Simulation summary

DFT-LDA predicts that the MgTi$_2$C (11$\bar{2}$0) surface (#160) (9.2 Å thick) (remark: doubtful: it includes the strain energy of another functional's geometry) has a surface energy of 2.25 J/m2.